[r2SCAN on HSE06 geometries] indium gallium zinc oxide [P2/m], substitutional S on the O site, Ga and Zn ordered in rows, charge +1, spin 1/2, on the O site with 2 Ga and 2 Zn at a mean 2.03 Å, about Cs symmetry, nucleus: In with 6 O at 2.12 to 2.26 Å, 3.38 Å from the atom with the most spin (remark: this charge is never the stable one; the isotropic part lacks core polarization): ¹¹⁵In isotropic hyperfine constant = -20.9 MHz, axial component of the ¹¹⁵In hyperfine tensor, (A∥ − a_iso)/2 = -0.49 MHz
[r2SCAN on r2SCAN+rVV10 geometries] 2H-WS2:Nb (P63/mmc, 12.5% W-site substitution, [Nb] = 2.3×10²¹ cm⁻³), bulk layered crystal, periodic array of neutral dopants, at the undoped r2SCAN+rVV10 lattice, no spin-orbit coupling (remark: not checked against measurements): free-hole-to-acceptor ratio p/N_A = 1
[ωB97M-V/SMD//B3LYP-D4] the aqueous cleavage of the Si-Si bond of Si(SiH3)2(OH)-SiH3 (a cluster model of silicon) by H2F3⁻, 3 further explicit waters, etchant at 1 mol/L, associative path (remark: this method missed its lab check): electronic complexation energy (reactant complex minus separated reactants) = -42.3 kJ/mol, E_elec rel. to isolated reactants (TS1, Si-F formation, 2 × H transfer) = -5.9 kJ/mol, electronic energy of INT1 (adduct) relative to the isolated reactants = -21.8 kJ/mol, electronic energy of the second transition state relative to the separated reactants (Si-Si breaks and H transfer) = 19.1 kJ/mol, electronic energy change from the isolated reactants to the second intermediate (bond cleaved, center bearing a new group) = 14.7 kJ/mol, electronic energy of the third transition state relative to the separated reactants (Si-F forms and 5 H transfers) = 17.2 kJ/mol
[rev-vdW-DF2] SiH3 on the (10-15) surface of ruthenium (remark: this method missed its lab check; some starts fell apart, so it may be short-lived): formation energy ΔE_f with respect to gaseous SiH4 and H2 = -2.43 eV
[PBEsol] supported Cu_4 cluster on bare α-MoO3(010), lowest form found, unreacted with the surface (remark: the same calculation in r2SCAN+rVV10 missed its lab check; may include a change of the surface itself; the program warned about an electronic state): energy required to detach a single atom from the cluster onto the bare surface as an isolated adatom = 0.62 eV
[r2SCAN+rVV10] α-cristobalite SiO2(101) with single silanols (one OH per surface Si) at 4.9 per nm², reaction Hf-O-H* + HfCl4 → Hf-O-HfCl3* + HCl (next cycle's ligand exchange; following O-H* + HfCl4 → O-HfCl3* + HCl and then O-HfCl3* + H2O → O-HfCl2(OH)* + HCl and then O-HfCl2(OH)* + H2O → O-HfCl(OH)2* + HCl and then O-HfCl(OH)2* + H2O → O-Hf(OH)3* + HCl; the grafted Hf is bonded to one O and one OH of the surface), 1.63 nm² cell: Hf-O internuclear distance across the new bond in the optimized product structure = 1.94 Å
[r2SCAN + T-matrix and Boltzmann transport] ZB indium monophosphide, substitutional Re on the In site, neutral (remark: this method missed its lab check): defect concentration giving Δκ_L/κ_L,0 = −10% at room temperature = 8.4e+18 cm⁻³, defect concentration giving Δκ_L/κ_L,0 = −50% at room temperature = 1.2e+20 cm⁻³
[DD-PBE0 on r2SCAN geometries] interstitial Ba in organosilicate glass (SiCOH) with CH2 making up a quarter of the inter-silicon bridges, charge 0, mean over cells' lowest sites (remark: not checked against measurements; the glass is a bond-switching model): solution energy referenced to the isolated Ba atom = -1.72 eV